Compound & Space group & Case & Functional & Remark & Result \\
\hline
trigonal bismuth sulfochloride & P3m1 & - & AFQMC & - & atomization energy per atom 3.041 eV atom⁻¹ \\
monoclinic In$_5$Al$_3$N$_8$ & Cm & - & DFT (PBEsol) & without LO-TO splitting & highest-frequency Γ mode without LO–TO splitting 714 cm^-1 \\
monoclinic CaSnF$_6$ & C2/m & - & DFT (PBEsol) & - & theoretical density 3.030 g/cm3; avg. NN distance r$_{NN}$ 2.009 Å; cell parameter a 10.32 Å; unit-cell edge length b 5.958 Å; lattice parameter c 5.957 Å; interaxial angle β in the conventional cell 125.3 ° \\
orthorhombic VRh & Cmmm & - & PET-OMAD-S (machine-learned potential) & - & G$_{VRH}$ 91.43 GPa; Young's modulus E in the Hill approximation 243.4 GPa; ν (Hill average) 0.331; polycrystalline longitudinal sound velocity 6.099 km s⁻¹; polycrystalline transverse sound velocity 3.066 km s⁻¹; Debye temperature (elastic) 433.9 K \\
rhombohedral Ti$_2$Pt$_2$GeSi & R3m & - & SevenNet-l3i5 (machine-learned potential) & - & lowest zone-center optical phonon frequency (negative if imaginary) 43.81 cm^-1 \\
ZrNbAl6 & Cmmm & - & DFT-LDA & - & density of states within about 0.2 eV of the Fermi energy 0.269 states/eV per atom \\
orthorhombic Ca$_2$MgPAs & Cmc2$_1$ & - & r2SCAN meta-GGA & - & bulk modulus B 51 GPa \\
rhombohedral KRhF$_6$ & R-3 & P = 10 GPa & r2SCAN meta-GGA & - & lowest zone-center optical phonon frequency (negative if imaginary) -389.3 cm^-1 \\